* the reaction Ru(C2H5)Cp(CO)2* → Ru(C2H5)Cp(CO)* + CO* on Ru(10-15) precovered with 4.1 C2H5 per nm², 1.69 nm² cell: harmonic transition-state theory on r2SCAN+rVV10//rev-vdW-DF2 (remark: the same calculation in rev-vdW-DF2 missed its lab check on clean surfaces' barriers; any barrier to entering the layer is left out; may be too fast, as any rise to the separated fragments isn't counted) log10 of the reaction probability per collision from the gas (300 °C, if the layer doesn't block it) 0.0